Computed values

| Formula | Symmetry | Functional | DOS within ~0.4 eV of E<sub>F</sub> [states/eV per atom] |
|---|---|---|---|
| Ba2LaZrO6 | C2/m | r2SCAN+SOC | 0.874 |